Simulation summary

At the LDA level, CrF$_{6}$ (space group R$\bar{3}$) shows a volume of 11 Å³ per atom.

According to HSE, CsBeAs (space group P$\bar{6}$m2) has a theoretical smallest direct gap of 1.620 eV.

At the LDA level, AsPTe$_{3}$ (space group Cm) shows a volume of 27 Å³ per atom.

According to r²SCAN, ZnIn$_{4}$N$_{4}$S (space group R3m) (+2% isotropic strain within the (0001) plane) has an energy relative to the unstrained cell of 10.09 meV/atom and a mean in-plane stress, positive in tension of 4.838 GPa.